DFT results

PBEsol run on K2O9Ti4 in C2/m, -2.4% [010] uniaxial strain (remark: doubtful) finished: reciprocal of the direction-averaged inverse hole effective mass = 2.355 m_e
LDA run on GeSeTe in P21/m finished: electronic density of states near the Fermi level (within about 0.2 eV) = 0.125 states/eV per atom
PBEsol run on WCoPt2 in I4/mmm, no spin finished: electronic density of states near the Fermi level (within about 0.4 eV) = 1.135 states/eV per atom, energy relative to the ferromagnetically initialized state = 5.06 meV per Co atom
r2SCAN+rVV10 run on CaCdCu4O6 in P21/m finished: atomic volume = 11.7 Å3/atom